[LAK] vacancy on an O site in an W(110)/a-SiO2/W(110) stack enriched by 1.8 O atoms per square nanometre, 6.0 angstrom from the electrode's outer atomic plane at interface no. 2, inside non-crystalline SiO2, bonding partners 2 Si, 8.8×10¹³ per square centimetre (remark: one site in one model): charge state at the electrode Fermi level = 0.00 e, electron transfer to the electrode from the defect (QTAIM/Bader), number of electrons = 0.04
[ωB97M-V//ωB97X-D3(BJ)] gas-phase dissociation CoCp(OH2)⁻ (rearranged) → Co(OH2) + Cp⁻ (remark: not checked against measurements): dissociation energy at 0 K = 2.82 eV
[r2SCAN ΔSCF on r2SCAN+rVV10 geometries] a-InGaZnO4 (6.9 OH/nm²), Cl atom (bonded to Ta, and to Zn of the surface) of intact adsorbed TaCl5, adsorbed at an areal density of 0.86/nm² (remark: its lab check passed, but had no case like this; one small patch, and a learned potential made the glass; the surface is metastable, as it has a lower form; at best metastable, as a reacted form is lower; a bond of the surface opens): Cl 2p3/2 binding energy (referenced to the vacuum level of the adsorbate-free surface, calibrated to one measured line) = 203.71 eV
[DD-r2SCAN] β-Ga2O3 (C2/m), Cr on Ga's site, on the Ga site with 4 O neighbours at a mean 1.84 Å, net spin 1 μB at charge +2 and 2 μB at charge +1, in a metastable form at charge +1 (remark: the host also self-traps holes; such values missed their lab check): vertical transition energy for radiative hole capture, initial charge state +1 = 0.15 eV, vertical optical ionization energy, hole to the valence band, initial charge state +2 = 2.64 eV
[ωB97M-V/SMD//B3LYP-D4] aqueous oxidation of the Si-Si bond of Si(SiH3)(OH)2-SiH3 (a cluster model of silicon) by H2O2 with F⁻, stepwise oxidation by 1 molar preassociated etchant with 3 added explicit waters (remark: this method missed its lab check; the change with temperature is unreliable): ΔG‡(80 °C, largest rise from reactants or any earlier minimum) = 68.6 kJ/mol, log₁₀(k_TST/s⁻¹) per bond (80 °C, [preassociated etchant] = 1 M) = 2.7
[r2SCAN] gallium arsenide (GaAs) (F-43m), periodically ordered alloy containing 1 Al_Ga per 8 Ga lattice sites, neutral Ga7AlAs8 supercell, space group F-43m, uniaxial tension along [111], all other stress components relaxed: volume change at 15% tensile strain = 11.8 %, volume change at 17.5% tensile strain = 14.3 %
[r2SCAN+rVV10] Mo(110) surface, no adsorbates or surface termination groups, reaction OMe* → H2C=O* + H* (ligand's decomposition on a metal; following MeOH → OMe* + H), 1.12 nm² simulation cell: activation energy = 0.88 eV, reverse activation barrier E_a(rev) = 0.73 eV
[ωB97M-V//ωB97X-D3(BJ)] gaseous TiCl3(OMe), name: trichloro(methoxo)titanium: Ti-centred 3d character of the orbital holding the additional electron in the structurally relaxed anion = 74 %, Cl-centred 3p character of the orbital holding the additional electron in the structurally relaxed anion = 15 %, excess-electron MO fraction outside the free atoms' occupied AO shells (optimized anion) = 9 %, √⟨r²⟩ of the excess-electron orbital at the anion's equilibrium structure = 1.3 Å
[r2SCAN] the Si-terminated fluorite NiSi2(111) / 7 atomic planes of Ti-terminated rock-salt TiN(111) / Si-terminated fluorite NiSi2(111) junction, listed from the bottom up, matched at 7:12:7 surface cells, strained by up to 1.9%, each crystal's close-packed rows turned from the last one's by 11° then 11°, the two leads twinned (remark: this method missed its lab check; an idealized interface): adhesive work between TiN and the NiSi2 above it = 3.31 J/m2
[r2SCAN+rVV10] Cl-terminated Si(001)-(2×1) with rebonded SB steps, reaction GeH2(g) + Cl* → GeH2Cl* (insertion in a surface bond) at a surface Si atom that is rebonded to a step, 4.73 nm² simulation cell (remark: not checked against measurements): adsorption energy before reaction (negative if bound) = -1.31 eV, reaction energy relative to the separated reactants = -2.02 eV
[r2SCAN+rVV10] α-quartz SiO2(0001) with 9.7 geminal silanols per nm², etch step (*O)2SiF2 + HCl(g) → (*O)SiClF2 + *OH (HCl breaking the Si-O back bond), 1.44 nm² cell (remark: the saddle covers only a later part of the step): Bader atomic charge of the reacting oxygen atom in the transition-state structure = -1.52 e, Bader atomic charge of the reacting silicon atom in the transition-state structure = 3.31 e, Bader atomic charge of the reacting chlorine atom in the transition-state structure = -0.77 e, Bader atomic charge of the reacting hydrogen atom in the transition-state structure = 0.65 e
[one-shot HSE06 on r2SCAN+rVV10 orbitals and geometries] a free-standing (-101) film of 7 cation layers cut from monoclinic (P21/c) HfO2, bare (remark: not checked against measurements; the k-mesh can miss a band edge): χ (bulk CBM, two-surface average) = 2.04 eV
[PBEsol + Boltzmann transport] LiIrIn2 (Fm-3m) (remark: the same calculation in r2SCAN missed its lab check): electron-phonon resistivity ρ_e-ph at T = 295 K = 8.75 μΩ cm, electron-phonon resistivity ρ_e-ph at T = 373 K = 11.2 μΩ cm, electron-phonon resistivity ρ_e-ph at T = 673 K = 20.4 μΩ cm
[r2SCAN ΔSCF on r2SCAN+rVV10 geometries] bare Rh(111), surface Rh atom (bonded to 9 Rh, and to S of the adsorbate; 0.1 Å above the adsorbate-free surface's top heavy atom) beside reacted thiophene (rearranged), coverage 1.01 per nm² (remark: its lab check passed, but had no case like this; other products may be lower): Rh 3d5/2 core-electron binding energy (CEBE) from E_F on a scale anchored to one measured line = 307.14 eV, Rh 3d5/2 BE shift from the substrate signal = -0.08 eV, initial-state Rh 3d5/2 chemical shift referenced to the substrate signal = -0.27 eV, final-state contribution to the Rh 3d5/2 core-level shift relative to the substrate peak = 0.19 eV
[HSE06 on r2SCAN+rVV10 geometries] 180° domain boundary on (10-10) in wurtzite Al0.574Mg0.213Ti0.213N, zigzag IDB* wall, 1 random configuration, cell size 216 sites (remark: not checked against measurements): γ_DW = 179 mJ/m², mean ΔE_DW,mig (flat wall, single step) = 294 mJ/m²
[r2SCAN] copper (Cu) (Fm-3m), freestanding 0.62 nm (111) film, 3 atomic layers thick, top surface covered by an ordered hydrogen overlayer at 9 atoms nm⁻², T = 300 K, current ∥ [10-1] (remark: not checked against measurements): conductance per unit width in the ballistic limit = 5.01 G₀/nm, ballistic Landauer conductance per cross-sectional area G/A = 0.627 ×10¹⁵ S/m², specific ballistic conductance (G/A) divided by its bulk value = 0.534, conductivity normalised by its bulk value at the same constant τ = 0.394, G_bal/G_bal,clean along the same crystal direction = 0.481
[LDA] polar orthorhombic (Pca21) HfO2 with Sc on 9.38% of the cation sites and P on 9.38% of the cation sites, stress-free, one quasi-random Hf26Sc3P3O64 cell (remark: not checked against measurements): mean optical dielectric constant = 4.94
[r2SCAN ΔSCF on r2SCAN+rVV10 geometries] surface-hydroxylated m-ZrO2(-111) (4.5 OH_br/nm²), C atom (bonded to 3 H and C) of intact adsorbed EtSH, adsorbed at an areal density of 0.75/nm² (remark: its lab check passed, but had no case like this; at best metastable, as a reacted form is lower): C 1s binding energy (referenced to the vacuum level of the adsorbate-free surface, calibrated to one measured line) = 290.08 eV
[HISS] interstitial H near the interface of Al2O3 on GaN(0001), 5.1 Å into the GaN from interface 2, the N face, (000-1), of GaN against Al2O3, bonded to 1 N at charge +1, bonded to 3 Ga at charge -1, Fermi level at the VBM of GaN, against H2 molecules (remark: one site in one model; not checked against measurements): formation energy of the +1 charge state = -1.49 eV, formation energy of the 0 charge state = 3.13 eV, formation energy of the -1 charge state = 5.48 eV
[HSE06 on r2SCAN geometries] a-In–Ga–Zn–O with cation ratio In:Ga:Zn = 2:1:2, Ga atom (neighbours O at 1.82, 1.86, 1.94 and 2.20 Å; nearest metal Zn at 2.92 Å; 1.7 Å from the defect) at an O vacancy (charge +1; the missing O was bonded to 1 In and 2 Ga; nearest metals Ga at 1.7 Å, Ga at 1.9 Å, In at 2.6 Å, Ga at 3.1 Å and Zn at 3.4 Å) (remark: not checked against measurements; a learned potential made the glass; this method's Ga and In couplings were 30 to 70% too small in two measured radicals; the isotropic part lacks core polarization; this form is never the stable one in HSE06): isotropic average Tr(A)/3 of the ⁶⁹Ga hyperfine tensor = 842 MHz, principal value of A(⁶⁹Ga) with the smallest magnitude = 798 MHz, ⁶⁹Ga hyperfine coupling A_yy (intermediate-magnitude principal value) = 799 MHz, gallium-69 principal hyperfine parameter A of largest magnitude = 929 MHz
[r2SCAN+rVV10] bare (100) face of TiN, HfCl4 adsorbed on a full inhibitor layer of acetylacetone (enol) (bound by Hacac → C5H7O2* + ½ H2; 3.4 per nm²), less one molecule per cell,, 1.78 nm² periodic slab model (remark: it binds more strongly between the inhibitors): smallest separation between an Hf atom of the molecule and an H atom of an inhibitor = 3.37 Å, height of the precursor's Hf relative to the undisturbed layer's topmost non-H atom = 3.4 Å, net Bader charge on the adsorbed molecule = -0.09 e
[harmonic transition-state theory on RPBE//rev-vdW-DF2] breakup of surface-bound Si3H8 into surface-bound SiH3SiHSiH3 and H fragments on (021)-oriented, Si-terminated C49 TiSi2 (crystal axes chosen so that a < c < b) (remark: further bonds break past the saddle): log10(k_rev/s⁻¹) at 300 °C, per site at unit coverages = 4.3, reactive sticking coefficient at 300 °C (log10) = -8.6
[scalar-relativistic r2SCAN] pair of neutral N and Ne atoms in vacuum, best candidate found for the electronic ground state: highest occupied orbital eigenvalue ε_H at 2.2 Å = -8.42 eV, highest occupied orbital eigenvalue ε_H at 2.4 Å = -8.65 eV, highest occupied orbital eigenvalue ε_H at 2.6 Å = -8.78 eV
[PBEsol (partly with r2SCAN force constants) + T-matrix and Boltzmann transport] alpha-aluminum oxide (R-3c), Al-site Ba (BaAl), off-site Ba, q = -1, direction-averaged, carrier scattering not included (remark: the same calculation in r2SCAN missed its lab check on dopants that give free carriers; the defect's scattering is probably a little low): lattice thermal conductivity at 300 K for a defect concentration of 1 × 10¹⁷ cm⁻³ = 36.4 W/mK, 300 K lattice thermal conductivity at a defect density of 1E18 cm-3 = 36.1 W/mK, phononic thermal conductivity at 300 K with 1 × 10¹⁹ defects per cubic centimetre = 33.9 W/mK, κ_ph (T = 300 K, N_def = 1 × 10²⁰ cm⁻³) = 24.2 W/mK, phononic thermal conductivity at 300 K with 1 × 10²¹ defects per cubic centimetre = 10.7 W/mK